Computed values

Formula & Space group & System & Method & Remark & Result & measured \\
\hline
Hf$_4$Se$_3$Te$_5$ & - & nanosheet, isotropic in-plane strain of +1.5% & r2SCAN & - & strain energy 4.276 meV/atom; average in-plane stress σ$_{2D}$ (+ tensile, − compressive) 1.071 N/m & - \\
MgZn2Cl6 & C2/m & -1.5% biaxial strain in the (001) plane & HSE06+BSE & - & E$_b$ (lowest direct exciton) 1.016 eV; RI at 589 nm (incl. excitons) 1.967 & - \\
In7GaAs5Sb3 & R3m & - & vdW-DF & - & computed band gap 0.00 eV & - \\
Hf3Ti2Se7Te3 & P3m1 & - & HSE06+D3(BJ) & doubtful: it includes the strain energy of another functional's geometry & formation energy per atom -1.24 eV atom⁻¹ & - \\
In$_6$WO$_{12}$ & R$\bar{3}$ & uniaxial strain ∥ [0001]: +1.2% & r2SCAN & - & strain energy 1.002 meV/atom; uniaxial stress σ (positive in tension) 2.367 GPa & - \\
Sn4Pb & P-3m1 & - & PBEsol+D3 & - & density of states N(E) averaged over approximately E$_F$ ± 0.2 eV 0.514 states/eV per atom & - \\
Co$_5$PtCu & I4mm & - & r2SCAN & - & formation energy per atom 0.02 eV atom⁻¹ & - \\
KFeF$_6$ & R$\bar{3}$ & - & PBEsol & - & bulk modulus B$_0$ 16 GPa & - \\
K$_3$AuS$_2$ & R32 & - & LDA & - & formation energy per atom -0.81 eV atom⁻¹ & - \\
Pt$_4$Au$_3$Sn & I4/mmm & - & MACE-MPA-0 (machine-learned potential) & - & volume per atom 17.0 Å^3/atom & - \\
InTa$_3$Bi$_5$ & P6/mmm & - & PET-OMat-S (machine-learned potential) & - & lowest zone-centre optic mode frequency (negative when imaginary) -101.3 cm-1 & - \\
Ga$_2$Al$_4$P$_3$As$_3$ & Pm & - & PBEsol+D3(BJ) & - & computed band gap 1.22 eV & - \\
NpSn$_3$ & P4/mmm & under biaxial strain of +1.5% in the (100) plane, other dimensions fixed & PBEsol+SOC & - & density of states N(E) averaged over approximately E$_F$ ± 0.4 eV 1.490 states/eV per atom; maximum local spin moment 3.278 μB; maximum magnitude of the site-projected orbital moment 3.007 μB & unstrained NpSn3 (AuCu3 type, Pm-3m): ordered moment = 0.29 μB (for Np, from Mössbauer effect, not neutrons) \\
BaVMnP$_2$ & I$\bar{4}$m2 & -1.5% (001) biaxial strain & r2SCAN & doubtful & net magnetic moment μ 0.32 μB per atom & - \\
Hf$_6$InBi & Pm$\bar{3}$ & - & r2SCAN & - & calculated density 13.21 g/cc; average nearest-neighbor distance 2.858 Å; length of lattice vector a 5.597 Å; average distance from the Hf site to its 14 nearest neighbors 3.253 Å & - \\
Y$_2$ScRu$_9$ & R$\bar{3}$m & - & r2SCAN & - & density of states N(E) averaged over approximately E$_F$ ± 0.4 eV 1.087 states/eV per atom; spin polarization ratio near the Fermi energy -3.97 %; maximum local spin moment 0.846 μB & - \\